Computed values

When the (100) surface of NbW2 (I4/mmm) (8.0 Å film) is calculated with PBEsol, the density of states within about 0.2 eV of the Fermi level is 1.004 states/eV per atom. We ran PBE on the (11$\bar{2}$0) surface plane of hexagonal ZrMoN$_2$ (No. 187) (film 7.5 angstroms in thickness) and found that its density of states within about 0.2 eV of the Fermi level is 0.729 states/eV per atom.